Simulation summary

α-quartz SiO2(10-10) with 7.6 vicinal silanols per nm², etch step (*O)Si(OH)3 + H2O(g) + H2O(g) → *OH + H2O(g) + Si(OH)4(g) (H2O breaking the last Si-O back bond, with a second H2O as the proton's relay; once the site has reacted with 2 H2O), cell area 1.31 nm² | transition-state theory on RPBE//r²SCAN+rVV10 (remark: r2SCAN+rVV10 missed its lab check on barriers; a higher saddle may lie on the way; other bonds change too) | log₁₀[k(25 °C)/s⁻¹] for reaction from the adsorbed complex -14.3 | log₁₀[k(250 °C)/s⁻¹] for reaction from the adsorbed complex -3.2 | log₁₀[k(600 °C)/s⁻¹] for reaction from the adsorbed complex 2.6
amorphous GaZnO_x (Ga/Zn = 5/1), O atom (neighbours Ga at 1.85 Å (which has 4 O), Ga at 1.92 Å (4 O), Ga at 1.97 Å (4 O); 1.42 Å from the defect) at an O vacancy (charge +2; the missing O was bonded to 3 Ga; nearest metals Ga at 2.0 Å, Ga at 2.2 Å, Ga at 2.2 Å, Ga at 3.1 Å and Ga at 3.6 Å), spectrum broadened by 1 eV, photon energies calibrated using the experimental ZnO peak | LAK with a full core hole on r²SCAN geometries (remark: not checked against measurements; a learned potential made the glass) | O K-edge absorption cross section at the 1st of 3 peaks 1.13 Mb | cross section at the 2nd of 3 maxima in the O K-edge NEXAFS 0.65 Mb | O K-edge XAS peak height (absolute cross section, 3rd of 3 peaks) 0.52 Mb
gallium arsenide (GaAs), S-on-As substitution paired with a Cu-on-Ga substitution (SAs–CuGa), lowest-energy structure taken separately for each charge | DFT (r2SCAN) | (0/-1) acceptor level above the valence band 0.17 eV | pressure coefficient of the (0/-1) transition level relative to the valence band maximum -4 meV/GPa | pressure coefficient of EC − ε(0/-1) 114 meV/GPa
4H-silicon carbide in P63mc, hexagonal, interstitial Ag atom (Ag(i)), 4H polytype, charge 0, spin 1/2, about Cs symmetry, nucleus: Ag with 5 C at 2.00 to 2.44 Å and 5 Si at 2.15 to 2.46 Å, part of the defect, 2.15 Å from the atom with the most spin | hybrid DFT (HSE06) (remark: transition-metal guests' couplings missed their lab check; this charge is never the stable one) | principal value of A(¹⁰⁷Ag) closest to zero 1.99 MHz | intermediate-magnitude principal value of the ¹⁰⁷Ag hyperfine tensor 11.7 MHz | largest-magnitude principal value of A(¹⁰⁷Ag) 13.9 MHz | core-polarization part of the isotropic ¹⁰⁷Ag hyperfine coupling 0.55 MHz
Rh_4 on clean RuO2(110), most stable configuration found, no reaction with the surface | RPBE (remark: the same calculation in r2SCAN+rVV10 missed its lab check; the intact adatom is only metastable; the slab's magnetism may be an artefact; its magnetic state differs between methods) | −E_form per atom of the adsorbed cluster, relative to isolated adatoms (positive = stable) 1.05 eV | detachment energy of one atom to an isolated adatom 1.80 eV
a shorted capacitor of tetragonal (P42/nmc) Hf0.5Zr0.5O2 (100) between N-ended TiN(111) electrodes, 8 cation planes thick, ordered alloy, clamped to the polar phase's lattice, pseudocubic indices, fourfold axis in the plane along the polar phase's long axis, rock-salt TiN strained to fit the film, abrupt single-domain model, planes counted from an interface, mean of both sides | r²SCAN+rVV10 (remark: not checked against measurements; the film didn't stay uniform, so its phase and any polarization are only the starting ones; an electrode reconstructed) | cation ⟨q_Bader⟩ in cation layer 1 2.59 e | cation ⟨q_Bader⟩ in cation layer 2 2.65 e | cation ⟨q_Bader⟩ in cation layer 3 2.67 e | cation ⟨q_Bader⟩ in cation layer 4 2.66 e
F/H-terminated GaN(10-10) (one F per surface Ga, one H per surface N), etch step *GaF + HCl(g) → *GaF-Cl + H (on 1 N) (HCl splitting its H-Cl bond), cell area 0.99 nm² | r²SCAN+rVV10 (remark: charges from the smooth valence density) | combined Bader charge at the saddle point of the atoms originally in the gas phase -0.16 e | q_Bader summed over the atoms from the gas (adsorbed product state) -0.19 e
the second transition state in the aqueous cleavage of the Si-N bond of Si(NH2)F2-N(SiH3)2 (a cluster model of silicon nitride) by OH⁻ with N(CH3)4⁺, 3 further explicit waters, etchant at 1 mol/L, its parts already together, associative path; at this point: Si-O forms and 2 H transfers | ωB97M-V/SMD//B3LYP-D4 | Si-N WBO (bond to leaving group) 0.70 | intrinsic atomic orbital (IAO) charge on the Si center 1.87 e | IAO charge on the leaving N -1.31 e | Wiberg bond index (WBI) for the incipient Si–O bond 0.07
amorphous In-Ga-Zn oxide (In:Ga:Zn = 2:3:1), O atom (bonded to 2 Ga and 1 Zn at 1.83 to 1.93 Å), defect-free, quenched sample 7 | HSE06 on r²SCAN geometries (remark: such values missed their lab check; a learned potential made the glass) | ¹⁷O NMR quadrupolar coupling parameter C_Q 5.09 MHz
V_O+H complex in a-InSiO with In:Si = 5:1, averaged across sites | DD-PBE0 (remark: a learned potential made the glass; not checked against measurements; in r2SCAN it would probably ionise first at some sites) | lowest single-hop barrier from metal-bound H to hydroxyl, charge state +1 1.23 eV | minimum one-step diffusion barrier for H hopping between metal neighbors in the +1 charge state 1.37 eV
quartz-type germania, Al-on-Ge substitution (AlGe), charge +1, spin 1, about C2 symmetry, nucleus: Ge with 4 O at 1.73 to 1.76 Å, 4.02 Å from the atom with the most spin, mean of 2 alike | PBEsol on HSE06 geometries (remark: the isotropic part lacks core polarization) | ⁷³Ge Fermi contact hyperfine interaction 1.15 MHz | ⁷³Ge axial hyperfine parameter b (defined by A∥ = a + 2b) -0.03 MHz
near-interface Ge dangling bond with three O back-bonds at GeO2/Ge(001), 3.7 Å into the amorphous GeO2 from interface 2, total charge 0, reaction: Ge-H + HCl → Ge-Cl + H2 | hybrid DFT (HSE06) (remark: one path at one site in one model; the reactants have a lower arrangement; not checked against measurements) | activation energy of the forward reaction 2.51 eV | energy of the final state relative to the initial state 0.46 eV
SiO2 on Si(001), O atom (bonded to 2 Si at 1.61 to 1.64 Å with an angle of 134°; 3.1 Å from the defect's centre; 0.3 Å into the amorphous SiO2 from the interface) at a Si dangling bond (backed by three O) with added OH (charge 0; 2.6 Å into the amorphous SiO2 from the interface) in a stack | r²SCAN ΔSCF on HSE06 geometries (remark: atoms' shifts narrowly missed their lab check; one small model of the interface) | O 1s binding energy shift relative to the average inside the defect-free amorphous SiO2 -0.85 eV
zinc-blende GeSi in F-43m, cubic, interstitial F atom (F(i)), ordered approximant, net defect charge +1 e | r²SCAN + T-matrix (remark: not checked against measurements; the real, disordered material conducts heat much less well; rough, as an atom is too loosely held to be harmonic; its structure depends on the supercell's size) | lowest frequency of resonant phonon scattering, identified from phase shifts, sharp or broad 0.55 THz
2H-MoSe2 (space group P63/mmc) with Cl replacing 1.56% of the Se atoms (5.0×10²⁰ cm⁻³), bulk, supercell with neutral dopants, fixed undoped r2SCAN+rVV10 lattice, Wyckoff site symmetry 3m, spin-orbit coupling omitted | r²SCAN on r²SCAN+rVV10 geometries (remark: the same calculation in HSE06 missed its lab check; another form is close in energy, and other methods may prefer it) | computed change in the gap between the host-like VBM and CBM on doping -0.049 eV
Si-C bond oxidation in Si(OH)2F-CH3 (cluster model of a low-k organosilicate) by HO2⁻, aqueous phase, stepwise oxidative pathway, 1 M etchant, 3 added explicit waters | r²SCAN-D4/SMD//B3LYP-D4 (remark: this method missed its lab check; the change with temperature is unreliable) | log10(k_Eyring/s⁻¹) per bond at 80 °C with 1 mol/L etchant 2.8